Simulation summary

| Formula | Symmetry | System | Method | Remark | Result |
|---|---|---|---|---|---|
| HfPtS2Se2 | Pm | - | r2SCAN+D3(BJ) | - | hole mass (harmonic mean over directions) 1.049 m_e |
| V₂MoO₈ | Cm | 2D slab, 2 layers | r2SCAN+rVV10 | - | hole mass (harmonic mean over directions) 6.939 m_e |
| ordered Cs₀.₇₅K₀.₂₅AgO | Imm2 | - | DFT (LDA) | doubtful | hole mass (harmonic mean over directions) 2.728 m_e |
| ordered In₀.₇₅Ga₀.₂₅N | Cm | - | DFT (r2SCAN) | - | hole mass (harmonic mean over directions) 0.129 m_e |
| SnPb₂Mg₃Se₆ | C2/m | - | GLLB-SC | - | hole mass (harmonic mean over directions) 0.307 m_e |
| ordered TiSi₀.₅Ge₀.₅N₂O | P1 | - | DFT-PBE | doubtful | hole mass (harmonic mean over directions) 1.783 m_e |
| Mg₂CdIn₂SiO₈ | Cm | - | DFT-PBE | doubtful | hole mass (harmonic mean over directions) 2.439 m_e |
| Cu2In2STe3 | C2 | - | DFT (r2SCAN) | - | hole mass (harmonic mean over directions) 0.338 m_e |
| ordered In₀.₅Ga₀.₅S | P3̄m1 | - | r2SCAN+rVV10 | - | hole mass (harmonic mean over directions) 0.403 m_e |
| 2H-SnS2 | P-3m1 | - | optB86b-vdW | - | hole mass (harmonic mean over directions) 0.663 m_e |
| Mg2TiSnO6 | R3 | - | DFT-PBEsol | doubtful | hole mass (harmonic mean over directions) 1.727 m_e |
| BaSr₂Zr₂Nb₂O₁₂ | R3m | - | DFT (LDA) | - | hole mass (harmonic mean over directions) 1.306 m_e |
| MgSn₅O₆ | Pm | 2D slab, 1 layer | revTPSS | doubtful | hole mass (harmonic mean over directions) 4.526 m_e |
| CsNiCl₃ | P6₃/mmc | - | DFT (r2SCAN) | doubtful | hole mass (harmonic mean over directions) 1.625 m_e |
| Pb4Zr2HfTiO12 | Amm2 | - | SCAN | doubtful | hole mass (harmonic mean over directions) 0.562 m_e |
| MnNi2Cl6 | C2/m | - | rev-vdW-DF2 | doubtful | hole mass (harmonic mean over directions) 1.822 m_e |
| In4GaAlN6 | Cm | - | DFT (r2SCAN) | - | hole mass (harmonic mean over directions) 0.324 m_e; energy of mixing from Ga5AlN6 and In5AlN6 in the P31m structure -2.246 meV/atom |
| ordered Sc₀.₄In₀.₂Al₀.₄N | C2/m | - | DFT (LDA) | - | hole mass (harmonic mean over directions) 0.594 m_e |
| Pb2Sb3AsO12 | P312 | - | DFT (LDA) | - | hole mass (harmonic mean over directions) 0.667 m_e |
| 2H-WTe₂ | - | 2D slab, 1 layer | DFT (LDA) | - | hole mass (harmonic mean over directions) 0.420 m_e |
| CdCN₂ | C2/m | - | DFT-PBEsol | doubtful | hole mass (harmonic mean over directions) 0.819 m_e |
| ordered Ga₀.₈Al₀.₂P₀.₂As₀.₈ | I4̄m2 | - | PBE+D3 | - | hole mass (harmonic mean over directions) 0.122 m_e |
| Sc4In4AlGaN10 | Pm | - | DFT (r2SCAN) | - | hole mass (harmonic mean over directions) 0.782 m_e; energy of mixing from Sc2In2AlN5 and Sc2In2GaN5 in the R3m structure 0.692 meV/atom |
| W2Se3S | Cm | - | PBE+D3(BJ) | - | hole mass (harmonic mean over directions) 0.787 m_e |
| CdI2-type HfS₂ | - | 2D slab, 1 layer | DFT (r2SCAN) | - | hole mass (harmonic mean over directions) 0.268 m_e |
| ordered CdAs₀.₅P₁.₅ | C2 | - | DFT-PBEsol | doubtful | hole mass (harmonic mean over directions) 0.656 m_e |
| ordered Sn₀.₇₅Ge₀.₂₅S₂ | P2/m | - | PBE+D3(BJ) | - | hole mass (harmonic mean over directions) 0.772 m_e |
| Cd2SbPS6 | Cm | sheet, 1 layer | PBE+D3(BJ) | - | hole mass (harmonic mean over directions) 0.611 m_e |
| Cu2SO4 | Fddd | sheet, 1 layer | r2SCAN+D4 | - | hole mass (harmonic mean over directions) 2.139 m_e |
| MnCdV₂O₇ | C2 | - | r2SCAN+rVV10 | doubtful | hole mass (harmonic mean over directions) 1.732 m_e |
| ordered YAl₂In₀.₅Ga₀.₅N₄ | C2/m | - | DFT (LDA) | - | hole mass (harmonic mean over directions) 0.507 m_e |
| LiO₄I | I4₁/a | 2D slab, 4 layers | r2SCAN+D4 | doubtful | hole mass (harmonic mean over directions) 3.598 m_e |